When tetragonal CuPb5Y [P4/mmm, #123] is calculated with HSE06 hybrid DFT, the minimum optical phonon frequency ω_min at the Γ point (imaginary modes negative) is 37.00 cm^-1.
We ran DFT (PBEsol) on MgZn2O3 [I-4m2] (at 2 GPa) and found that its minimum optical phonon frequency ω_min at the Γ point (imaginary modes negative) is 112.8 cm^-1, its mean κ_lat (T = 300 K) is 31.72 W m-1 K-1, its basal-plane (⊥ c) lattice thermal conductivity at T = 300 K is 35.15 W m-1 K-1 and its directionally averaged lattice thermal conductivity at 300 K without isotope scattering is 34.32 W m-1 K-1.
When tetragonal ordered Ga0.5Al0.5P0.5Sb0.5 [P-4m2, #115] (at a pressure of 1.5 GPa) is calculated with r2SCAN meta-GGA, the minimum optical phonon frequency ω_min at the Γ point (imaginary modes negative) is 56.53 cm^-1, the mean κ_lat (T = 300 K) is 27.05 W m-1 K-1, the basal-plane (⊥ c) lattice thermal conductivity at T = 300 K is 31.06 W m-1 K-1, the phonon thermal conductivity along the c-axis at 300 K is 19.04 W m-1 K-1 and the directionally averaged lattice thermal conductivity at 300 K without isotope scattering is 27.88 W m-1 K-1.
We ran r2SCAN meta-GGA on rhombohedral Cl6In2MgPb [R3, #146] and found that its minimum optical phonon frequency ω_min at the Γ point (imaginary modes negative) is 16.88 cm^-1, its average ε_∞ is 3.819, its n_avg (long-wavelength limit, mean over directions) is 1.954 and its optical anisotropy Δn (n_e − n_o) is -0.043.
We ran GFN1-xTB (tight binding) on rhombohedral NbW6 [R-3m, #166] and found that its minimum optical phonon frequency ω_min at the Γ point (imaginary modes negative) is 123.7 cm^-1.
We ran DFT (PBEsol) on YScAu [I4mm] and found that its minimum optical phonon frequency ω_min at the Γ point (imaginary modes negative) is 88.30 cm^-1.
We ran PET-OMAD-S+D3(BJ) (machine-learned potential) on monoclinic ordered In0.75Ga0.25Te0.5Se0.25S0.25 [Cm, #8] and found that its minimum optical phonon frequency ω_min at the Γ point (imaginary modes negative) is 35.77 cm^-1.
When rhombohedral Co4Nb3Zn [R-3m, #166] is calculated with MACE-MPA-0 (machine-learned potential), the minimum optical phonon frequency ω_min at the Γ point (imaginary modes negative) is 47.47 cm^-1.